Simulation summary

Within r²SCAN, Co replacing As (Co_{As}) (3-fold site) in As2Se3 (arsenic selenide) [C2/m, no. 12] (on 1 of 12 sublattice sites) (remark: doubtful: it includes the strain energy of another functional's geometry) is found to have a substitution energy of 0.45 eV.